DFT results

Co₇AuIn₄ intermetallic [P6̄m2] by PET-OMat-S (machine-learned potential) => formation energy per atom 0.3 eV atom⁻¹
Zr₃CO [R3̄] by GGA-PBEsol => formation energy per atom -1.5 eV atom⁻¹